Calculated properties

Calculations on Ruddlesden-Popper-type Sr4Ti3O10 with zirconium substituting for 1 of the titanium atoms in 2 formula units (stress-free, space group C2/m, the ideal Ruddlesden-Popper cell's axes a ≤ b) with PBEsol on r²SCAN+rVV10 geometries (remark: not checked against measurements) yield a mean Born effective charge of Zr along a of 6.50 e, a mean Born effective charge of Zr along b of 6.50 e, a mean Born effective charge of Zr along c of 5.96 e, a mean Born effective charge of O along a of -3.04 e, a mean Born effective charge of O along b of -3.04 e and a mean Born effective charge of O along c of -2.89 e.

With PBEsol on r²SCAN+rVV10 geometries, we obtain for anatase TiO2 with 4 Zr for Ti in 8 formula units (one quasi-random cell, stress-free, space group P21, the ideal anatase cell's axes a ≤ b) (remark: not checked against measurements) a mean Born effective charge of Zr along a of 5.71 e, a mean Born effective charge of Zr along b of 5.71 e, a mean Born effective charge of Zr along c of 5.47 e, a mean Born effective charge of Ti along a of 6.09 e, a mean Born effective charge of Ti along b of 6.09 e and a mean Born effective charge of Ti along c of 5.12 e.

With PBEsol on r²SCAN+rVV10 geometries, we obtain for perovskite SrZrO3 with 4 Ca for Sr in 8 formula units (one quasi-random cell, stress-free, space group Pm, pseudocubic axes a ≤ b ≤ c) (remark: not checked against measurements) a mean Born effective charge of Zr along a of 5.84 e, a mean Born effective charge of Zr along b of 5.84 e, a mean Born effective charge of Zr along c of 5.93 e, a mean Born effective charge of O along a of -2.75 e, a mean Born effective charge of O along b of -2.77 e and a mean Born effective charge of O along c of -2.81 e.

Calculations on perovskite CaTiO3 with 1 Zr for Ti in 8 formula units (stress-free, space group P1, pseudocubic axes a ≤ b ≤ c) with PBEsol on r²SCAN+rVV10 geometries (remark: not checked against measurements) yield a mean Born effective charge of Zr along a of 6.37 e, a mean Born effective charge of Zr along b of 6.37 e, a mean Born effective charge of Zr along c of 6.50 e, a mean Born effective charge of O along a of -3.02 e, a mean Born effective charge of O along b of -3.02 e and a mean Born effective charge of O along c of -2.99 e.

Calculations on perovskite BaZrO3 with 1 Ca for Ba in 8 formula units (stress-free, space group Pm, pseudocubic axes a ≤ b ≤ c) with PBEsol on r²SCAN+rVV10 geometries (remark: not checked against measurements) yield a mean Born effective charge of Zr along a of 6.05 e, a mean Born effective charge of Zr along b of 6.01 e, a mean Born effective charge of Zr along c of 6.09 e, a mean Born effective charge of O along a of -2.91 e, a mean Born effective charge of O along b of -2.89 e and a mean Born effective charge of O along c of -2.95 e.